Calculated properties

crystal; space group; system; theory; remark; result
tetragonal Cu₂InAlTe₄; I4̄2m; copper antisite on the indium site, in the growth regime where the defect forms most readily; r²SCAN+rVV10 with HSE06 band edges; further charges may be stable; formation energy with the Fermi level at midgap 0.43 eV
beta-silver aluminium oxide; -; chlorine substituting for oxygen, 4a site at (0.12, 0.17, 0.44); r²SCAN with HSE06 band edges; -; "(+1/0) CTL above the VBM 2.32 eV; (+1/0) CTL below the CBM 0.07 eV"
AgInSiSe4; I-4; (110) surface, ending in half a plane of Se over Se and AgSi, from the bulk band edges; r²SCAN+rVV10; -; ionization energy 6.7 eV
rhombohedral Zr₅S₈; R3̄m; -; r²SCAN; -; first-neighbor distance r(Zr–S) 2.55 angstrom
(101̄0)-oriented rosiaite-type strontium metaantimonate surface; -; terminated by half a layer of SrO₂ over Sb, from the bulk band edges; r²SCAN; -; ionization energy 7.1 eV
(112̄0)-oriented rhombohedral ZnInPS surface; R3m; terminated by ZnInPS over ZnInPS; r²SCAN; -; "surface relaxation Δz of the outer S atoms (relative to the slab center, outward positive) -0.21 angstrom; surface relaxation Δz of the outer In atoms (relative to the slab center, outward positive) -0.35 angstrom; surface relaxation Δz of the outer P atoms (relative to the slab center, outward positive) 0.39 angstrom; surface relaxation Δz of the outer Zn atoms (relative to the slab center, outward positive) -0.58 angstrom"
(100)-oriented tetragonal Cd₄BeS₅ surface; I4̄; terminated by S over Cd and Cd, from the bulk band edges; HSE; -; conduction band minimum below the vacuum level 5.2 eV
zinc-blende SiGe; F-43m; Sb on Si's site next to a vacancy of Ge, an ordered alloy; HSE; "Sb_Si–v_Ge(-2) can rearrange into a lower defect; Sb_Si–v_Ge can rearrange into a lower defect"; M_tot (q = -2) 1 μ_B
bromellite (beryllium monoxide); -; oxygen vacancy neighboring boron substituting for beryllium; HSE; "B_Be–v_O can rearrange into a lower defect; shallow levels aren't counted"; highest thermodynamically stable charge state 3 e
(111̄)-oriented patronite vanadium tetrasulphide surface; -; terminated by 2 S over S, from the bulk band edges; HSE; -; conduction band minimum below the vacuum level 3.5 eV
m-hafnium(IV) oxide; -; indium substituting for hafnium neighboring aluminum substituting for hafnium; HSE; "the host may rearrange around Al_Hf–In_Hf(+1); a lower state of Al_Hf–In_Hf(+1) may be missing; the host may rearrange around Al_Hf(+1)"; association energy for (Al_Hf–In_Hf)⁺¹ formed from Al_Hf⁺¹ + In_Hf⁰ (> 0 is attractive) 1.65 eV
zinc monoselenide (ZnSe); -; zinc divacancy; r²SCAN; "v_Zn–v_Zn(0) can rearrange into a lower defect; the host may rearrange around v_Zn–v_Zn(0); v_Zn–v_Zn can rearrange into a lower defect"; association energy for (V_Zn–V_Zn)⁰ formed from V_Zn⁰ + V_Zn⁰ (> 0 is attractive) 0.85 eV
Co₀.₇₅Ni₀.₂₅Si; P2₁3; random solid solution; r²SCAN; -; ΔEf -0.5 eV atom⁻¹
orthorhombic Hg₂GeO₄; Fddd; nitrogen substituting for oxygen; r²SCAN+rVV10 with HSE06 band edges; -; "(0/−1) CTL above the VBM 1.72 eV; (0/−1) CTL below the CBM 0.56 eV"
tetragonal Zn₂GeSiN₄; I4̄; silicon vacancy; HSE; further charges may be stable; "(0/−3) CTL above the VBM 3.28 eV; (0/−3) CTL below the CBM 0.73 eV; (−3/−4) CTL above the VBM 3.71 eV; (−3/−4) CTL below the CBM 0.30 eV"
(001)-oriented orthorhombic Ga₂SnSe₄ surface; Cccm; terminated by half a layer of Sn over Se; r²SCAN+rVV10; -; surface relaxation Δz of the outer Sn atoms (relative to the slab center, outward positive) -0.58 angstrom
MgCdO2; Cm; N on O's site, site 2a at 0.31 0 0.46; r²SCAN with HSE06 band edges; -; "number of unpaired electrons per defect of charge +1 2; number of unpaired electrons per defect of charge 0 1; number of unpaired electrons per defect of charge -1 0.00"
alpha-trigermanium tetranitride; -; gallium substituting for germanium, 6c (0.09, 0.83, 0.3); r²SCAN with HSE06 band edges; further charges may be stable; full width at half maximum of the emission band at 300 K for electron capture at charge 0 0.54 eV
aluminium nitride (AlN); -; zirconium substituting for aluminum neighboring carbon substituting for nitrogen; r²SCAN; at or just beyond a band edge in HSE06; (−1/−2) CTL above the VBM 5.31 eV
(110)-oriented cubic SrMg surface; Pm3̄m; terminated by SrMg over SrMg; r²SCAN; -; specific surface energy 0.5 J m⁻²
CaCuAuSi2; I-4m2; (001) surface, ending in half a plane of Ca over Si; r²SCAN; -; surface relaxation Δz of the outer Ca atoms (relative to the slab center, outward positive) -0.27 angstrom
sapphire (aluminum(III) oxide); -; lanthanum substituting for aluminum neighboring calcium substituting for aluminum; HSE; -; "association energy for Fermi level at the valence band maximum (> 0 is attractive) -0.18 eV; association energy for Fermi level in the middle of the gap (> 0 is attractive) 0.19 eV; association energy for Fermi level at the conduction band minimum (> 0 is attractive) 0.19 eV; association energy for neutral pair from neutral constituents (> 0 is attractive) 0.73 eV"
(100)-oriented monoclinic Ca₃PtZn₃ surface; C2/m; terminated by Ca over Zn; r²SCAN; -; surface relaxation Δz of the outer Ca atoms (relative to the slab center, outward positive) -0.30 angstrom
CuAu-type In₀.₅Ga₀.₅P; -; magnesium substituting for gallium, in the growth regime where the defect forms most readily; r²SCAN with HSE06 band edges; -; "E_f(q = 0, EF = E_VBM) 1.04 eV; E_f(q = -1, EF = E_VBM) 1.08 eV"
InP₀.₁₁₁As₀.₈₈₉; F4̄3m; random solid solution; HSE; -; "theoretical energy gap including spin-orbit interaction 0.43 eV; theoretical Eg bowing factor 0.08 eV"
monoclinic Ca₃Al₂N₄; C2/c; calcium antisite on the aluminum site; r²SCAN with HSE06 band edges; further charges may be stable; full width at half maximum of the emission band at 300 K for electron capture at charge 0 0.56 eV
dyscrasite (Ag₃Sb); Pmm2; (001) surface, terminated by Sb over Ag and, on the other side, terminated by Ag over Ag and Ag; r²SCAN; -; "mean specific surface energy 0.57 J m⁻²; mean direction-averaged surface stress (tensile positive) 1.6 N/m"
trigonal palladium(IV) oxide (PdO₂); P3̄m1; -; r²SCAN+rVV10; -; atomic volume 11 Å3/atom
cubic ordered Ga₀.₇₅Al₀.₂₅P; P4̄3m; oxygen substituting for phosphorus; r²SCAN with HSE06 band edges; -; "number of unpaired electrons per defect of charge +1 0.00; number of unpaired electrons per defect of charge 0 1; number of unpaired electrons per defect of charge -1 0.00"
orthorhombic K₃Na₂SnP₃; Cmce; sodium antisite on the potassium site, 8f (0, 0.24, 0.18), growth conditions giving the lowest defect formation energy; r²SCAN+rVV10 with HSE06 band edges; -; formation energy with the Fermi level at midgap 0.14 eV
(100)-oriented orthorhombic Sr₃In₁₁ surface; Immm; terminated by Sr₃In₁₁ over Sr₃In₁₁; r²SCAN; -; mean tensile surface stress (τ11 + τ22)/2 1.8 N/m
(001)-oriented monoclinic ordered Ba₃As₁.₅P₀.₅ surface; P2₁/c; terminated by half a layer of Ba₂As₂ over 2 Ba; r²SCAN+rVV10; -; "lowest empty surface level below the bottom of the conduction band 0.22 eV; mean tensile surface stress (τ11 + τ22)/2 -0.2 N/m"